Calculations on rock salt scandium bismuthide (Fm-3m, #225) with DFT-r2SCAN yield a volume of 27.1 Å³ per atom.
With DFT-HSE06, we obtain for Ag3SbSe4 (Pmn2_1, #31) an energy of formation of -0.21 eV per atom.
With r2SCAN+rVV10, we obtain for Ga2CdGeN4 (I-42m, #121) a density of 6.53 g/cm³, an energy above competing phases of 45 meV/atom and a cohesive energy of 4.22 eV/atom.
Calculations on AlSiSe (R-3m, #166) with r2SCAN+rVV10 yield a volume of 23.4 Å³ per atom.
Calculations on FeB2O4 (I-42d, #122) with r2SCAN+U (remark: the magnetic order is undecided) yield a net moment of 0.19 μB per atom.
With Boltzmann equation in PET-MAD, on a structure that the potential relaxed and DFT didn't, we obtain for TaVO5 (tantalum vanadium oxide) (Pmn2_1, #31) (temperature: 300) a mean lattice thermal conductivity at 300 K by the Boltzmann equation in a learned potential of 4.35 W/(m K), a lattice thermal conductivity in its best direction at 300 K by the Boltzmann equation in a learned potential of 5.73 W/(m K), a lattice thermal conductivity in its worst direction at 300 K by the Boltzmann equation in a learned potential of 2.15 W/(m K), a ratio of the best direction's lattice thermal conductivity to the worst's at 300 K by the Boltzmann equation in a learned potential of 2.66, a mean lattice thermal conductivity with one isotope of each element at 300 K by the Boltzmann equation in a learned potential of 4.36 W/(m K) and a mean width of the phonons, as a share of their frequency, at 300 K by the Boltzmann equation in a learned potential of 4.39 %.
Calculations on the (10-1) surface plane of LiPr2FeO6 (lithium praseodymium iron oxide) (P2_1/c, #14) with DFT-r2SCAN yield a surface energy of 1.21 J/m².
With DFT-r2SCAN, we obtain for Ga2ZnGeN4 (Pmc2_1, #26) a shear modulus of 109 GPa and a Young's modulus of 274 GPa.
With DFT-PBEsol, we obtain for Ti4Ir3 intermetallic (C2/m, #12) a net moment of 0.00 μB per atom.
Calculations on Mg4P6N12Te (110) (I-43m, #217) with DFT-r2SCAN (remark: may be polar) yield a surface energy of 2.06 J/m².
Calculations on In3GeTe4 (R-3m, #166) with DFT-r2SCAN yield a phonon-limited resistivity at 300 K along the best direction in r2SCAN of 81.63 μΩ cm, a ratio of the highest to the lowest resistivity by direction in r2SCAN of 1.08, a phonon-limited resistivity at 77 K by Ziman's formula in r2SCAN of 19.48 μΩ cm, a rise of the phonon-limited resistivity with temperature at 300 K in r2SCAN of 0.339 % per K, a Drude lifetime of the electrons at 300 K in r2SCAN of 3.2 fs and a plasma energy in r2SCAN of 4.20 eV.
With DFT-r2SCAN, we obtain for Bi5Ir2O12 (bismuth iridium oxide) (C2/m, #12) a mean absorption of a small sphere in water from 400 to 700 nm of 6.3 μm² per μm³.
Calculations on ScNb3O6 (P6322) with DFT-HSE06 yield a computed least direct gap of 2.05 eV.
Calculations on the (321) surface plane of Hg4Sn23 intermetallic (I-43m, #217) with r2SCAN+rVV10 (remark: perhaps lowered by a distortion) yield a surface energy of 0.69 J/m².
Calculations on RhBi3 intermetallic (Pnma, #62) with phonons alone in r2SCAN, at 300 K yield a mean free path of electrons at 300 K in r2SCAN of 2.9 nm.
With DFT-HSE06, we obtain for ZnSn2O3 (zinc tin oxide) (Cmc2_1, #36) an energy of formation of -1.29 eV per atom.